[r2SCAN meta-GGA] HfNbCr4 (space group F-43m): nearest neighbours (Cr–Cr) = 2.46 Å, nearest neighbours (Hf–Cr) = 2.89 Å, nearest neighbours (Nb–Cr) = 2.89 Å
[r2SCAN meta-GGA] RbTl(BF4)2 (space group R-3m): nearest neighbours (B–F) = 1.40 Å, nearest neighbours (Rb–F) = 2.88 Å, nearest neighbours (Tl–F) = 3.08 Å
[r2SCAN meta-GGA] SrAg₃In₄ (space group P4/mmm): nearest neighbours (Ag–Ag) = 2.70 Å, nearest neighbours (Ag–In) = 2.84 Å, nearest neighbours (Sr–Ag) = 3.53 Å
[r2SCAN meta-GGA] Ba₈RhAgAu₂ (space group P2/m): nearest neighbours (Ba–Rh) = 3.08 Å, nearest neighbours (Ba–Au) = 3.26 Å, nearest neighbours (Ba–Ag) = 3.34 Å
[r2SCAN meta-GGA] BaAg₃Ga₂ (space group C2/m): nearest neighbours (Ga–Ga) = 2.56 Å, nearest neighbours (Ag–Ga) = 2.63 Å, nearest neighbours (Ba–Ga) = 3.48 Å
[r2SCAN meta-GGA] Pa₄NpO₁₀ (space group R3̄m): nearest neighbours (Pa–O) = 2.20 Å, nearest neighbours (Np–O) = 2.42 Å
[r2SCAN meta-GGA] La₂Ni₄PdAs₃ (space group P4̄m2): nearest neighbours (Ni–As) = 2.35 Å, nearest neighbours (Ni–Pd) = 2.46 Å, nearest neighbours (La–Ni) = 3.17 Å
[r2SCAN meta-GGA] La₃Cu₄Si₄ (space group Immm): nearest neighbours (Si–Si) = 2.38 Å, nearest neighbours (Cu–Cu) = 2.45 Å, nearest neighbours (Cu–Si) = 2.50 Å, nearest neighbours (La–Si) = 3.06 Å